DFT results

Within r2SCAN ΔSCF on r2SCAN+rVV10 geometries, a surface Hf atom (bonded to 6 O, and to N of the adsorbate; 1.1 Å below the adsorbate-free surface's top heavy atom) beside intact adsorbed NF3 on bare monoclinic HfO2(-111) (coverage 0.76 per nm²) (remark: its lab check passed, but had no case like this; its calibration, in a metal, may not carry over; at best metastable, as a reacted form is lower; less sure for a transition metal in a compound) is found to have a BE(Hf 4f7/2) relative to E_vac of the surface prior to adsorption (single-line experimental calibration) of 21.83 eV.